Within DD-PBE0 on HSE06 geometries, vanadium (V, which isn't a vacancy) on Si's site in 4H-SiC (P63mc) (4H polytype, charge -1, spin 1, on the quasi-cubic site of Si, about C3v symmetry, nucleus: C with 3 Si at 1.84 to 1.85 Å and 1 V at 2.03 Å, 2.03 Å from the atom with the most spin, mean of 3 alike) is found to have an isotropic HFCC for ¹³C of -11.9 MHz, an axial component b of the carbon-13 hyperfine tensor (A∥ = a + 2b) of 0.39 MHz and an atomic spin population (Voronoi partitioning) of 0.003 electrons.
Within HSE06 on r2SCAN geometries, a Zn atom (bonded to 4 O; 3.43 Å from the defect) at an O vacancy holding one H (charge +1; as H on metal; the missing O was bonded to 1 Ga and 3 Zn; nearest metals Zn at 1.7 Å, Zn at 2.1 Å, Zn at 2.2 Å, Ga at 3.0 Å and Zn at 3.4 Å) in amorphous Ga-Zn oxide (Ga:Zn = 1:5) (remark: such values missed their lab check; a learned potential made the glass) is found to have a ⁶⁷Zn quadrupole coupling constant (C_Q) of 32.2 MHz.
Within DD-PBE0 on HSE06 geometries, Bi on Si's site next to interstitial Si in diamond cubic Si (Fd-3m) (charge 0, spin 1/2, about Cs symmetry, nucleus: Si with 4 Si at 2.29 to 2.45 Å and 1 Bi at 3.06 Å, part of the defect, 3.06 Å from the atom with the most spin) (remark: the isotropic part lacks core polarization) is found to have a ²⁹Si isotropic hyperfine coupling constant of -8.70 MHz and an A$_{dip}$(²⁹Si) (A∥ = A$_{iso}$ + 2A_dip) of -7.15 MHz.
Hf(NH$_{3}$)Cl* dissociation to Hf(NH$_{2}$)Cl* + H* on the HfN(100) surface exposing both Hf and N was studied in harmonic transition-state theory on optB88-vdW//rev-vdW-DF2 (remark: the same calculation in rev-vdW-DF2 missed its lab check on barriers; the barrier may be too low, as DFT didn't follow the whole path), where its log10 of the forward rate constant in s⁻¹ at 200 °C equals 10.7, its log10 of the forward rate constant in s⁻¹ at 300 °C equals 11.0, its log10 of the forward rate constant in s⁻¹ at 400 °C equals 11.1 and its log10 k$_{b}$ (s⁻¹ per site, unit coverages) at 300 °C equals -6.1.